Calculated properties

Calculations on an O atom (bonded to 2 In and 1 Ga at 1.82 to 2.20 Å) in low-density a-InGaZnO₄ (ρ = 5.53 g/cm³) (sample 1, generated by quenching, no defect introduced) with LAK on r2SCAN geometries (remark: such values missed their lab check; a learned potential made the glass) yield a C_Q(¹⁷O) of 4.28 MHz. With HSE06 on r2SCAN geometries, we obtain for an O atom (bonded to 2 In and 2 Ga at 1.88 to 2.44 Å) in amorphous In-Ga-Zn-O (In:Ga:Zn = 4:2:3) (sample 5, generated by quenching, no defect introduced) (remark: such values missed their lab check; a learned potential made the glass) a C_Q(¹⁷O) of 4.72 MHz. Calculations on an O atom (bonded to 3 In and 1 Zn; to 2 In and 1 Zn without the defect; 2.76 Å from the defect) at an O vacancy holding one H (charge +1; as H on metal; the missing O was bonded to 2 In and 2 Zn; nearest metals Zn at 2.0 Å, Zn at 2.1 Å, In at 2.1 Å, In at 2.4 Å and Zn at 3.4 Å) in amorphous In-Zn-O with In:Zn = 1:2 with LAK on r2SCAN geometries (remark: such values missed their lab check; a learned potential made the glass) yield a C_Q(¹⁷O) of 3.28 MHz. With LAK on r2SCAN geometries, we obtain for an O atom (bonded to 2 In and 1 Ga; 3.68 Å from the defect) at an O vacancy (charge 0; the missing O was bonded to 1 In and 2 Ga; nearest metals Ga at 1.4 Å, Ga at 2.0 Å, In at 2.1 Å, Ga at 3.4 Å and Ga at 3.4 Å) in amorphous In-Ga oxide (In:Ga = 1:2) (remark: such values missed their lab check; a learned potential made the glass) a C_Q(¹⁷O) of 6.02 MHz. With r2SCAN, we obtain for an O atom (bonded to 3 In; 2.90 Å from the defect) at interstitial H (charge -1; as H on metal; nearest metals In at 1.9 Å, In at 2.0 Å, In at 2.8 Å, In at 2.8 Å and In at 3.3 Å) in amorphous In2O3 (remark: such values missed their lab check; a learned potential made the glass; usually not the lowest form at this charge) a C_Q(¹⁷O) of 4.55 MHz and an EFG asymmetry parameter η of 0.68. Calculations on an O atom (bonded to 1 Ga and 2 Zn; to 1 Ga and 3 Zn without the defect; 3.43 Å from the defect) at an O vacancy (charge 0; the missing O was bonded to 1 In, 1 Ga and 2 Zn; nearest metals Zn at 1.6 Å, In at 1.9 Å, Zn at 2.3 Å, Ga at 2.5 Å and Zn at 3.2 Å) in amorphous In-Ga-Zn-O (In:Ga:Zn = 1:1:2) with r2SCAN (remark: such values missed their lab check; a learned potential made the glass; it may ionize in a larger cell; includes a lasting rearrangement of the glass) yield a C_Q(¹⁷O) of 4.13 MHz and an EFG asymmetry parameter η of 0.48. With LAK on r2SCAN geometries, we obtain for an O atom (bonded to 2 In, 1 Ga and 1 Zn at 1.84 to 2.28 Å) in amorphous In-Ga-Zn-O (In:Ga:Zn = 5:1:3) (sample 1, generated by quenching, no defect introduced) (remark: such values missed their lab check; a learned potential made the glass) a C_Q(¹⁷O) of 1.71 MHz. With LAK on r2SCAN geometries, we obtain for an O atom (bonded to 3 In; to 4 In without the defect; 3.33 Å from the defect) at an O vacancy (charge 0; the missing O was bonded to 3 In and 1 Ga; nearest metals In at 1.3 Å, Ga at 2.0 Å, In at 2.4 Å, In at 2.5 Å and Zn at 3.1 Å) in amorphous In-Ga-Zn oxide (In:Ga:Zn = 1:2:1) (remark: such values missed their lab check; a learned potential made the glass) a C_Q(¹⁷O) of 4.34 MHz.